Computed values

Calculations on a neutral V<sub>Se</sub> center (site 7 of 7) in WMo<sub>3</sub>SSe<sub>7</sub> (No. 6) (24-atom cell) with r²SCAN+rVV10 yield an average outward displacement of the defect's nearest neighbors of -0.058 Å and a maximum host-atom displacement Δr<sub>max</sub> of 0.069 Å.
Calculations on KNa<sub>2</sub>YCl<sub>6</sub> (No. 148) with HSE06 hybrid DFT yield a calculated E<sub>gap</sub> of 6.80 eV.
With r²SCAN+D3(BJ), we obtain for an Ag<sub>Nb</sub> center (site 3 of 3) in 4H-NbSe<sub>2</sub> (1 in 12) a unit-cell parameter a of 3.477 Å, a lattice parameter c of 25.20 Å, an average distance from the dopant site to its 6 nearest neighbors of 2.743 Å and a per-atom volume change ΔV/V<sub>0</sub> of 0.439 %.
Calculations on the (110) surface of Zr<sub>2</sub>MnCu (No. 123) (4.5 Å film) with DFT (PBEsol) yield a surface energy σ of 1.75 J m⁻².
Calculations on a Ni<sub>Co</sub> center in PuCo<sub>2</sub>Si<sub>2</sub> (No. 69) (1 in 12) with MACE-MPA-0 (machine-learned potential) yield an energy of substitution of -0.13 eV.
With HSE06 hybrid DFT, we obtain for As substituting for O (site 2 of 2) in Cu4O3 (I41/amd) (16.7% As) (remark: doubtful) a net spin magnetisation per cell of 1 Bohr magnetons and a maximum local spin moment of 0.697 Bohr magnetons.
Calculations on a neutral Ti<sub>Fe</sub> center in TiFe<sub>3</sub>C (No. 221) (35-atom cell) with r2SCAN meta-GGA yield an average outward displacement of the defect's nearest neighbors of 0.089 Å and a maximum host-atom displacement Δr<sub>max</sub> of 0.110 Å.
With DFT (PBEsol), we obtain for Nb<sub>10</sub>PtAu (No. 2) a bulk modulus B<sub>0</sub> of 199 GPa.
With rev-vdW-DF2, we obtain for a Sn<sub>Sb</sub> center in Ga<sub>4</sub>GeSb<sub>2</sub>Te (No. 121) (1 in 10) (remark: doubtful: it includes the strain energy of another functional's geometry) an energy of substitution of 0.53 eV.
With HISS, we obtain for the (010) surface of Fe2Zr3Si4 (C2/m) (5.8 Å film) an E<sub>vac</sub> − E<sub>F</sub> of 4.36 eV.
With mBEEF, we obtain for a neutral Sb vacancy (next to 3 Al and 1 Ga) in Ga3AlP2Sb2 (P3m1) (32-atom cell) a density of electronic states g(E) within roughly 0.4 eV on either side of the Fermi level of 0.120 states/eV per atom.
With r2SCAN meta-GGA, we obtain for a neutral V<sub>Pt</sub> center (site 1 of 2) in Pt<sub>4</sub>Cu<sub>3</sub> (No. 146) (28-atom cell) a density of electronic states g(E) within roughly 0.4 eV on either side of the Fermi level of 0.781 states/eV per atom.
With DFT (PBEsol), we obtain for ErFe₂B₂ (erbium iron boride) (I4/mmm) a magnetic moment per atom of 0.80 Bohr magnetons per atom.
With r2SCAN meta-GGA, we obtain for the (001) surface of PbTe<sub>2</sub> (No. 58) (9.5 Å film) a mean NN distance of 2.864 Å, a film thickness t from the outermost nuclear positions of 7.236 Å and a minimum atomic pair distance r<sub>min</sub> of 2.751 Å.
Calculations on a Hf<sub>Ti</sub> center in TiNb<sub>5</sub> (No. 12) (1 in 4) with PET-MAD-S 1.6 (machine-learned potential) yield an energy of substitution of 0.13 eV.
With DFT-LDA, we obtain for a Co<sub>Si</sub> center in Si<sub>2</sub>N<sub>2</sub>O (No. 36) (1 in 16) a net spin magnetisation per cell of 4.995 Bohr magnetons and a maximum local spin moment of 2.865 Bohr magnetons.